Simulation summary

The (10-10) surface of Mo2CrRuN4 (P-3m1) (7.3 Å film) was studied in PBEsol (remark: doubtful), where its work function equals 4.86 eV.